First-principles data

The (010) surface of Ta2W2C3Si (C2/m) (6.1 Å film) was studied in DFT-PBEsol, where its specific surface energy equals 2.6 J m⁻².